First-principles data

AgIn$_3$Mg$_2$ (Pmm2)
functional: r2SCAN meta-GGA
colour CIELAB (L*): 93
colour CIELAB (a*): -1
colour CIELAB (b*): 0.00
colour CIELAB (C*): 1

Fe$_4$P$_2$Y (P4$_2$/mnm)
functional: r2SCAN meta-GGA
states at the Fermi level per eV per atom of its element (Y 4d): 0.22
states at the Fermi level per eV per atom of its element (Fe 3d): 0.68
states at the Fermi level per eV per atom of its element (P 3p): 0.11

CeLiI<sub>3</sub> (P2<sub>1</sub>/m)
functional: r²SCAN+U
net moment: 0.40 μB/atom

Br$_9$TeW (P2$_1$/m)
functional: r²SCAN+U+rVV10
volume: 32.3 Å³/atom

ScMnPd14 (P4/mmm)
functional: r2SCAN meta-GGA
mean Bader charge (Sc): 1.66 e
mean Bader charge (Mn): 0.98 e
mean Bader charge (Pd): -0.19 e

Bi$_2$HgNpO$_8$ (Cmmm)
functional: r2SCAN meta-GGA
electrons per atom (filled shells, Np 6d): 1.7
band centre from the Fermi level (filled shells, Np 6d): -4.38 eV
electrons per atom (filled shells, Np 5f): 3.5
band centre from the Fermi level (filled shells, Np 5f): -2.86 eV
electrons per atom (filled shells, O 2p): 4.7
band centre from the Fermi level (filled shells, O 2p): -3.12 eV

Ga$_8$RhZr$_2$ (P4/mmm)
functional: r2SCAN meta-GGA
colour CIELAB (L*): 79
colour CIELAB (a*): 0.00
colour CIELAB (b*): 2
colour CIELAB (C*): 2

La$_5$NSi$_3$ (I4/mcm)
functional: r2SCAN meta-GGA
bulk modulus: 54 GPa